1. model native CuO_x surface (Cu2O(100), 5.6 bridge-bonded OH per nm²) relative to a model SiOCH surface (methylated amorphous SiO2, 2.8 Si-CH3 and 1.4 OH per nm²), initial uptake of bis(ethylcyclopentadienyl)ruthenium with no inhibitor, precursor partial pressure 10 Pa: transition-state theory on optB88-vdW//r2SCAN+rVV10 (no better than guessing on published processes) (remark: r2SCAN+rVV10 missed its lab check on sticking probabilities; first steps on ideal surfaces, not a film's selectivity; one patch of a glass that a learned potential made; the slab may have a lower form; this approach missed its lab check on selectivity; uptake on SiOCH may be too high; uptake on oxidised Cu may be too high) log10 of the uptake rate on oxidised Cu over that on SiOCH (250 °C) 6.1, log10 of the uptake rate on oxidised Cu over that on SiOCH (350 °C) 4.5